Computed values

Calculations on a Ga atom (neighbours O at 1.79, 1.83, 1.85 and 1.89 Å; nearest metal Ga at 2.90 Å; 4.58 Å from the defect) at an O vacancy holding one H (charge 0; as H on metal; the missing O was bonded to 1 Ga and 2 Zn; nearest metals Zn at 1.8 Å, Ga at 1.9 Å, Zn at 2.0 Å, Zn at 2.7 Å and Zn at 3.3 Å) in glassy InGaZnO4 with LAK on r2SCAN geometries (remark: a learned potential made the glass; it may ionize in a larger cell; this form is never the stable one in HSE06) yield a local s spin magnetization inside the PAW sphere of 0.007 electrons, a p-projected spin density integrated over the atomic PAW sphere of 0.005 electrons and a nd↑ − nd↓ in the atom's PAW sphere of 0.001 electrons.